tetragonal Ca₃BN₃ (space group No. 123), holes / r2SCAN + spin-orbit coupling (remark: The undoped crystal's own electrons and holes change the coefficient by 10 μV/K or more up to 10¹⁸ per cm³ at 900 K, and the second set's often at heavier doping and lower temperature too. Those values hang on the gap, and on giving electrons and holes the same relaxation time. r2SCAN usually makes a gap too narrow. HSE06 gives these bands a gap of 1.32 eV) / thermoelectric power at 900 K and a carrier density of 1e+18 cm⁻³: 375 μV/K / thermoelectric power at 900 K and a carrier density of 1e+19 cm⁻³: 494 μV/K / thermoelectric power at 900 K and a carrier density of 1e+20 cm⁻³: 302 μV/K / thermoelectric power at 900 K and a carrier density of 1e+21 cm⁻³: 110 μV/K